At the r²SCAN ΔSCF on HSE06 geometries level, an added C atom (bonded to 1 O at 1.41 Å, 2 N at 1.53 to 1.55 Å and 1 C at 1.58 Å; 0.9 Å into the 4H-SiC from the interface) at C on Si's site (charge 0; 0.9 Å into the 4H-SiC from the interface) in a stack of nitrided SiO2 on 4H-SiC(11-20) (remark: atoms' shifts narrowly missed their lab check; one small model of the interface) shows a C 1s core-level shift relative to the mean binding energy inside defect-free 4H-SiC of 6.06 eV.
At the r²SCAN ΔSCF on r²SCAN+rVV10 geometries level, a C atom (in C6H18N3Ti; bonded to 3 H and N; one of 6 alike) of the adsorbed product of the step Ti(NMe2)4 → Ti(NMe2)3* + NMe2* on clean Pt(111) (coverage 0.94 per nm²) (remark: not checked against measurements; the program warned about the relaxation's electronic state; the product may have lower forms) shows a core-level C 1s binding-energy shift (relative to C bonded to 3 H and N in gaseous Ti(NMe2)4, a mean over 8 such atoms, after adding the adsorbate-free surface's work function) of 0.20 eV, an initial-state part of the C 1s shift (relative to C bonded to 3 H and N in gaseous Ti(NMe2)4, a mean over 8 such atoms, after adding the adsorbate-free surface's work function) of 2.34 eV and a final-state (screening) part of the C 1s shift (relative to C bonded to 3 H and N in gaseous Ti(NMe2)4, a mean over 8 such atoms, after adding the adsorbate-free surface's work function) of -2.14 eV.
At the r²SCAN ΔSCF on r²SCAN+rVV10 geometries level, a C atom (in a molecule with no bond to the surface; bonded to O and 2 C; one of 2 alike) of intact adsorbed 2,2,6,6-tetramethyl-3,5-heptanedione (enol) on α-cristobalite SiO₂ (101) with silanol number α_OH = 4.9 nm⁻² (single silanols) (coverage 0.61 per nm²) (remark: not checked against measurements) shows a core-level C 1s binding-energy shift (relative to C bonded to O and 2 C in gaseous Hthd, a mean over 2 such atoms) of 0.45 eV, an initial-state part of the C 1s shift (relative to C bonded to O and 2 C in gaseous Hthd, a mean over 2 such atoms) of 1.14 eV and a final-state (screening) part of the C 1s shift (relative to C bonded to O and 2 C in gaseous Hthd, a mean over 2 such atoms) of -0.69 eV.
At the PBEsol ΔSCF on r²SCAN+rVV10 geometries level, a C atom (bonded to 2 H, N and C; one of 4 alike) of intact adsorbed Hf(NEtMe)4 on Si(100)-(2×1) with one OH and one H coadsorbed on each dimer in a non-alternating arrangement along the row (coverage 0.42 per nm²) (remark: not checked against measurements; the surface is metastable, as it has a lower form; at best metastable, as a reacted form is lower) shows a C 1s binding energy shift relative to C bonded to 2 H, N and C in gas-phase Hf(NEtMe)4 of -0.75 eV.
At the PBEsol ΔSCF on r²SCAN+rVV10 geometries level, a C atom (in C2H5Zn; bonded to 3 H and C) of reacted ZnEt2 (split into C2H5ClZn (with Cl from the slab, on Cl) and C2H5 (on Ge)) on Si₀.₅Ge₀.₅(100)(2×1) surface with one chlorine atom bonded to each end of every dimer (coverage 0.82 per nm²) (remark: not checked against measurements; one random arrangement of the alloy; other products may be lower) shows a carbon 1s binding-energy shift relative to gas-phase Zn(C2H5)2 C bonded to 3 H and C of -0.49 eV.
According to PBEsol ΔSCF on r²SCAN geometries, Re on the Si site (Re_{Si}) in 4H-SiC (#186) (4H polytype, charge -1, on the Si site with 4 C at 1.89 to 1.90 Å, atom: C with 3 Si at 1.83 Å and 1 Re at 2.03 Å, 2.0 Å from the defect) (remark: such values missed their lab check) has a C 1s binding energy shift with respect to the corresponding site in the pristine bulk of -0.79 eV and a ΔE_B(C 1s) relative to the perfect-crystal C site average of -0.82 eV.
According to PBEsol ΔSCF on r²SCAN+rVV10 geometries, a C atom (in C5H5; bonded to H and 2 C, and to Cu of the surface; one of 4 alike) of reacted MgCp2 (split into C5H5Mg (on Cu) and C5H5 (on Cu)) on clean Cu(100) (coverage 0.99 per nm²) (remark: not checked against measurements; other products may be lower) has a core-level C 1s binding-energy shift (relative to C bonded to H, 2 C and Mg in gaseous MgCp2, after adding the adsorbate-free surface's work function) of -1.19 eV.
At the RPBE ΔSCF on r²SCAN+rVV10 geometries level, a C atom (bonded to 3 H and C; C-C 1.53 Å; one of 3 alike) of intact adsorbed Hf(NEtMe)4 on Mo(110) surface with a 1/2 ML (2×1) oxygen overlayer in threefold sites (coverage 0.55 per nm²) (remark: not checked against measurements; at best metastable, as a reacted form is lower) shows a core-level C 1s binding-energy shift (relative to C bonded to 3 H and C in gaseous Hf(NEtMe)4, after adding the adsorbate-free surface's work function) of -0.51 eV.
According to HSE06 ΔSCF on r²SCAN+rVV10 geometries, a C atom (bonded to 3 H and Si; one of 3 alike) of intact adsorbed SiMe3(NMe2) on bare Ge(100) slab with p(2×2) dimer buckling (coverage 0.78 per nm²) (remark: not checked against measurements) has a XPS chemical shift of C 1s with respect to C bonded to 3 H and one Si in gaseous (dimethylamino)trimethylsilane of -0.22 eV.
According to PBEsol ΔSCF on r²SCAN+rVV10 geometries, a C atom (in C4H10AlO; bonded to H, O and 2 C) of reacted AlMe2(OiPr) (split into C4H10AlO (on Ga and N) and CH3 (on Ga)) on bare GaN(10-10) (coverage 1.01 per nm²) (remark: not checked against measurements; other products may be lower) has an E_B(C 1s) − E_B(C 1s of C bonded to H, O and 2 C in gaseous AlMe2(OiPr)) of -0.30 eV.
At the HSE06 ΔSCF on r²SCAN+rVV10 geometries level, a C atom (in C4HF6; bonded to 2 C and F) of reacted hexafluorobutadiene (turned into C4HF6 (with H from the slab, on Hf and O)) on HfO₂(001) (monoclinic, hydroxylated, bridging OH at 7.6 nm⁻²) (coverage 0.95 per nm²) (remark: not checked against measurements; other products may be lower) shows a C 1s core-level shift (CLS) vs. C bonded to 2 C and F in gas-phase C₄F₆ of -0.98 eV.
At the HSE06 ΔSCF on r²SCAN+rVV10 geometries level, a C atom (bonded to 3 H and Al; C-Al 1.96 Å) of intact adsorbed AlMe2Cl on β-Si₃N₄(10-10) surface with 4.5 NH₂ and 4.5 NH groups per nm² (coverage 0.76 per nm²) (remark: not checked against measurements) shows a C 1s binding energy shift relative to C bonded to 3 H and Al in gas-phase AlMe2Cl of -2.24 eV.